## VCd3 (Pm-3m)
r²SCAN results
remark: not the ground state
lattice constant a: 4.291 Å
density: 8.160 g/cm³
mean distance to the nearest neighbour: 3.034 Å
shortest distance from V to its first shell of neighbours: 3.034 Å
longest distance from V to its first shell of neighbours: 3.034 Å

## CsRb3Cu2Sn2 (Pm)
mTASK results
density of states within about 0.2 eV of the Fermi level: 0.633 states/eV per atom